| Formula | Space group | Case | Functional | Remark | Result |
|---|---|---|---|---|---|
| reaction AlH3(N(CH3)3)* → AlH3* + N(CH3)3* on Mo(110) precovered with 2.3 (Cp) per nm² | - | 1.75 nm² cell | harmonic transition-state theory on optB88-vdW//rev-vdW-DF2 | the same calculation in rev-vdW-DF2 missed its lab check on clean surfaces' barriers; may be too fast, as any rise to the separated fragments isn't counted | log10 of the reactive sticking coefficient at 300 °C, neglecting site blocking by the layer 0.0 |
| monoclinic P21/c Hf₀.₅Zr₀.₅O₂ co-doped with Ca (3.12%) and W (3.12%) on the cation sublattice | - | stress-free, one quasi-random Hf15Zr15CaWO64 cell | r2SCAN+rVV10 | - | effective coordination of W atoms 6.3; mean W bond length 1.973 angstrom; effective coordination of O atoms 3.4; mean O bond length 2.128 angstrom |
| Ta | Im-3m | Fe migration by the vacancy mechanism, on Ta's site, paired with a vacancy of Ta | RPBE on r2SCAN geometries | - | local magnetic moment on Fe in the transition state 2.13 μB |
| In-Ga-O in the amorphous phase (In:Ga at. ratio 3:1) | - | In atom (bonded to 5 O and 1 H; to 6 O without the defect; 2.21 Å from the defect) at an O vacancy holding one H (charge +1; as H on metal; the missing O was bonded to 4 In; nearest metals In at 2.2 Å, In at 2.4 Å, In at 2.6 Å, In at 2.7 Å and Ga at 2.9 Å) | r2SCAN | such values missed their lab check, which had only other elements; a learned potential made the glass | C_Q(¹¹⁵In) -268 MHz; electric field gradient asymmetry parameter 0.72 |
| Sr,W-codoped polar orthorhombic Hf₀.₅Zr₀.₅O₂ (Pca2₁) with 3.12% Sr and 3.12% W on the cation sites | - | stress-free, one quasi-random Hf15Zr15SrWO64 cell, uniform polarization reversal through the tetragonal structure | r2SCAN | not checked against measurements; probably an upper bound | energy barrier to polarisation reversal, ΔEb 43.5 meV per formula unit |
| cubic scandia | No. 206 | scandium-site vacancy paired with a nitrogen-on-oxygen substitution, charge +4, C1 symmetry, local vibrational mode: the 3rd highest of 5 found about its light atoms, mostly of atoms other than the defect's N | PBEsol at r2SCAN's lattice | its lab check passed, but had no case like this | harmonic frequency 1058 1/cm |
| cubic gallium(III) nitride | No. 216 | in tension along [100], other stresses relaxed | r2SCAN | - | ΔV/V0 at 30% tensile strain 16.5 %; ΔV/V0 at 32.5% tensile strain 18.6 % |
| individual zirconium atom on otherwise adsorbate-free NiSi(010) (Pnma indexing, smallest lattice constant b) | - | - | r2SCAN+rVV10 | this method missed its lab check on metal adatoms; the thin slab distorts; the surface is metastable, as it has a lower form; one such structure, met by chance | adsorption energy of the atom from vacuum, after it has incorporated into or reconstructed the surface -7.192 eV |
| clean (111) surface of Au | - | reaction NH3 → NH2* + H* (dissociative adsorption), 1.16 nm² cell | RPBE//r2SCAN+rVV10 | r2SCAN+rVV10 missed its lab check on barriers | energy barrier measured from the adsorbed state 2.27 eV; energy of the transition state above the separated reactants 2.19 eV; energy barrier of the reverse step 0.30 eV |
| ligand substitution reaction [Rh(NH₃)₅(H₂O)]³⁺ + NH₃ → [Rh(NH₃)₆]³⁺ + H₂O in water | - | - | r2SCAN-D4/SMD//B3LYP-D4 with 12 explicit outer waters | the same calculation in ωB97M-V/SMD missed its lab check; the method's mean absolute error on like measurements is 2.9 log units | log10 of the stability constant at 25 °C 6.1 |
| In-Ga-O in the amorphous phase (In:Ga at. ratio 1:2) | - | O atom (neighbours Ga at 1.81 Å (which has 4 O), In at 2.05 Å (5 O), In at 2.22 Å (7 O)), defect-free, quenched sample 6, 1 eV broadening, energy scale calibrated to ZnO's measured peak | r2SCAN with a full core hole | such values missed their lab check; a learned potential made the glass | O K-edge absorption threshold (taken at a cross-section of 0.25 Mb) 531.60 eV; E_centroid (O K-edge XAS, 528–548 eV) 538.74 eV; location of the 1st of 4 maxima in the O K-edge absorption cross-section 533.7 eV; O K-edge XAS peak position (peak 2 of 4) 535.9 eV; hν at O K-edge XAS peak 3 of 4 539.5 eV; O K-edge XANES peak energy (peak 4 of 4) 546.1 eV |
| α-aluminum oxide | No. 167 | silicon-on-aluminum substitution paired with a hafnium-on-aluminum substitution, charge -2, atom: Si with 3 O at 1.94 Å and 1 Al at 2.37 Å, part of the defect | r2SCAN ΔSCF | such values missed their lab check; the frozen core may make Si's shifts 10 to 20% too large | ΔEB(Si 2p) relative to Si_Al (q = +1) -5.94 eV; initial-state term of ΔEB(Si 2p) (reference: Si on the Al site, defect charge +1) -5.35 eV; core-hole screening contribution to the Si 2p binding-energy shift with respect to substitutional Si_Al with charge +1 -0.59 eV |
| monoclinic zirconium dioxide | No. 14 | hydrogen interstitial paired with a niobium-on-zirconium substitution, charge +1, spin 1/2, about C1 symmetry, nucleus: H with 1 O at 0.98 Å and 1 Nb at 2.34 Å, part of the defect, 2.34 Å from the atom with the most spin | HSE06 | - | ¹H principal hyperfine coupling constant (smallest in magnitude) 10.2 MHz; ¹H A-tensor principal component of second-largest magnitude 11.1 MHz; ¹H A-tensor principal component of greatest magnitude 26.9 MHz |
| a-InGaZnO₄ surface with an areal OH density of 6.9 × 10¹⁴ cm⁻² | - | reaction O-H* + W(NtBu)2(NMe2)2 → O-W(NtBu)2(NMe2)* + HNMe2 (first ligand exchange), 1.16 nm² cell | r2SCAN+rVV10 | this method missed its lab check on barriers; one patch of a glass that a learned potential made | effective activation barrier E_eff (maximum height of any state above any preceding state, desorption included) 0.54 eV |
| YF₃(010) with one added YF₃ unit | - | reaction YCl* + F* + HCl(g) → YCl2* + HF(g) at the added Y atom (originally bonded to 6 F), 1.66 nm² cell | RPBE//r2SCAN+rVV10 | not checked against measurements | reaction energy of ligand uptake 0.52 eV |
| gas-phase dissociative electron attachment e⁻ + InCl₂(hfac) → InCl₂ + hfac⁻ | - | hfac: hexafluoroacetylacetonato | PBE0-D3(BJ)//ωB97X-D3(BJ) | not checked against measurements | thermochemical onset at 0 K -0.33 eV |